{"formula": "W(110) with a (2×1) array of threefold-coordinated O adatoms at a coverage of 0.5 ML", "case": "reaction MoF6 → MoF5* + F*, 10 Pa gas pressure, 1.13 nm² cell", "xc": "transition-state theory on r²SCAN+rVV10", "remark": "this method missed its lab check on sticking probabilities; other bonds change too", "log10 of the reverse rate constant in s⁻¹ (250 °C)": 9.9}
{"formula": "H/O/TiN(111) with a full O layer on the next-layer N sites and an H:O ratio of 1:3, H sitting on O", "case": "reaction O-H* + Si(nPr)(OMe)3 → O-Si(nPr)(OMe)2* + MeOH (Si(nPr)(OMe)3 = trimethoxy(propyl)silane), 10 Pa gas pressure, 0.93 nm² cell", "xc": "transition-state theory on r²SCAN+rVV10", "remark": "this method missed its lab check on sticking probabilities", "log10 of the reverse rate constant in s⁻¹ (250 °C)": 0.1, "log10 of the reaction probability per collision (250 °C)": -6.9}
{"formula": "amorphous HfO2 with 6.7 OH per nm²", "case": "reaction Hf(NEtMe)4 → HfC12H32N4(H)* (in which the surface's O-H bond parts, with what it took from the surface in brackets; Hf(NEtMe)4 = tetrakis(ethylmethylamido)hafnium) at a full inhibitor layer of aniline (bound by aniline + OH* → C6H6N* + H2O; 4.2 per nm²), less one molecule per cell,, 1.19 nm² cell, gas at 10 Pa", "xc": "transition-state theory on optB88-vdW//r²SCAN+rVV10", "remark": "not checked against measurements; one patch of a glass that a learned potential made; with estimated vibrations", "log10 of the reverse rate constant in s⁻¹ (250 °C)": 9.9}